HSE12s predicts that the (11-20) surface plane of CaMg5P4 (P-3m1, trigonal) (d_slab = 6.3 Å) has an ionisation energy of 4.93 eV. r2SCAN predicts that the (110) surface plane of Tl2ReCl2Br4 (C2/m, monoclinic) (d_slab = 5.7 Å) (remark: not the ground state) has an ionisation energy of 6.13 eV.